Simulation summary

* Ba6NaCd2In3 (Immm), +2% biaxial strain in the (010) plane, other dimensions held: HISS+SOC density of electronic states g(E) within roughly 0.4 eV on either side of the Fermi level 0.726 states/eV per atom, elastic strain energy 4.497 meV atom⁻¹, average in-plane stress (σxx + σyy)/2 (tensile > 0) 0.826 GPa
* MnP-type PtGe (Pnma): rMS-RPBEl density of electronic states g(E) within roughly 0.4 eV on either side of the Fermi level 0.267 states/eV per atom
* hexagonal Nb2IrAl3 (P63/mmc): r²SCAN density of electronic states g(E) within roughly 0.4 eV on either side of the Fermi level 0.511 states/eV per atom
* pyrite-type platinum diantimonide (Pa-3): N12 density of electronic states g(E) within roughly 0.4 eV on either side of the Fermi level 0.205 states/eV per atom
* PbGe3 (I-42d): HSE06 density of electronic states g(E) within roughly 0.4 eV on either side of the Fermi level 0.046 states/eV per atom
* orthorhombic V2CrCo6Al3 (Immm): r²SCAN+rVV10 density of electronic states g(E) within roughly 0.4 eV on either side of the Fermi level 0.413 states/eV per atom, near-EF spin polarization 89.39 %, largest local spin magnetic moment μ_spin 2.283 μB, mixing enthalpy with respect to Fm-3m CrCo2Al and Fm-3m VCo2Al -16.71 meV atom⁻¹
* trigonal Rh3Mg2In (P-3m1): MS1 density of electronic states g(E) within roughly 0.4 eV on either side of the Fermi level 0.417 states/eV per atom, mixing enthalpy with respect to Pm-3m RhIn and Pm-3m RhMg -88.70 meV atom⁻¹
* HfZr3Nb4N4 (I4mm): PBEsol density of electronic states g(E) within roughly 0.4 eV on either side of the Fermi level 0.491 states/eV per atom, GH 103.5 GPa, Hill-averaged Young's modulus 268.1 GPa, second-order elastic constant C11 383.7 GPa, second-order elastic constant C12 112.1 GPa, second-order elastic constant C13 141.8 GPa
* triclinic ZrAuGaSn (P-1): HSE06 density of electronic states g(E) within roughly 0.4 eV on either side of the Fermi level 0.336 states/eV per atom
* bcc vanadium: PBEsol density of electronic states g(E) within roughly 0.4 eV on either side of the Fermi level 1.634 states/eV per atom, Drude plasma energy ħω_p averaged over directions 8.411 eV, orientation-averaged ρλ product 3.381 10⁻¹⁶ Ω m² [experimental value: plasma energy = 5.29 eV (from infrared Drude fit, optical)]
* InGa2N2Sb (Imm2): PBEsol density of electronic states g(E) within roughly 0.4 eV on either side of the Fermi level 0.216 states/eV per atom, maximum zone-centre phonon frequency ω_max of the modelled cell 693.9 1/cm
* orthorhombic Ta4Mo3Pt (Pmmm): LDA density of electronic states g(E) within roughly 0.4 eV on either side of the Fermi level 0.659 states/eV per atom
* orthorhombic Ca4RuIrRh2N4 (Fmmm): r²SCAN+SOC density of electronic states g(E) within roughly 0.4 eV on either side of the Fermi level 0.433 states/eV per atom, mixing enthalpy with respect to Pmmm Ca2IrRhN2 and Pmmm Ca2RuRhN2 -1.458 meV atom⁻¹
* tetragonal Hf3ScTi4P4 (I4mm): HSE06 density of electronic states g(E) within roughly 0.4 eV on either side of the Fermi level 0.402 states/eV per atom
* orthorhombic Co4HfNbSi4 (Cmmm): LDA density of electronic states g(E) within roughly 0.4 eV on either side of the Fermi level 0.579 states/eV per atom
* monoclinic In2CuGa3O6 (C2/m): r²SCAN density of electronic states g(E) within roughly 0.4 eV on either side of the Fermi level 0.205 states/eV per atom
* rhombohedral ordered VSi0.25Ge0.75 (R3): rMGGAC (remark: doubtful: the run may have ended in a false, metastable or unconverged electronic or spin state) density of electronic states g(E) within roughly 0.4 eV on either side of the Fermi level 0.547 states/eV per atom
* Nb10CoRh (C2/m), +3% biaxial strain in the (100) plane, other dimensions held: rVV10 density of electronic states g(E) within roughly 0.4 eV on either side of the Fermi level 1.024 states/eV per atom
* rhombohedral Cu3SbTe3S (R3m): PBEsol density of electronic states g(E) within roughly 0.4 eV on either side of the Fermi level 0.503 states/eV per atom, GH 13.63 GPa, Hill-averaged Young's modulus 38.07 GPa, maximum zone-centre phonon frequency ω_max of the modelled cell 298.4 1/cm, mixing enthalpy with respect to P-43m Cu3SbS4 and P-43m Cu3SbTe4 24.76 meV atom⁻¹, isotropic Poisson ratio (VRH) 0.397
* monoclinic Ti2MoTe6 (C2/m): r²SCAN+rVV10 density of electronic states g(E) within roughly 0.4 eV on either side of the Fermi level 0.593 states/eV per atom, maximum zone-centre phonon frequency ω_max of the modelled cell 280.1 1/cm
* tetragonal MoNi5 (P4/mmm): r²SCAN density of electronic states g(E) within roughly 0.4 eV on either side of the Fermi level 1.096 states/eV per atom, near-EF spin polarization -54.61 %, maximum zone-centre phonon frequency ω_max of the modelled cell 289.5 1/cm, largest local spin magnetic moment μ_spin 0.834 μB
* B3Al3P2Sb4 (P3m1): LAK density of electronic states g(E) within roughly 0.4 eV on either side of the Fermi level 0.291 states/eV per atom
* ZrTi4VN6 (R3): HSE06 density of electronic states g(E) within roughly 0.4 eV on either side of the Fermi level 0.305 states/eV per atom
* Mo2RuIr5Al4 (I4/mmm), +1.6% uniaxial strain along [100], other dimensions held: HSE06 density of electronic states g(E) within roughly 0.4 eV on either side of the Fermi level 0.209 states/eV per atom, elastic strain energy 5.345 meV atom⁻¹, uniaxial stress σ (positive in tension) 7.625 GPa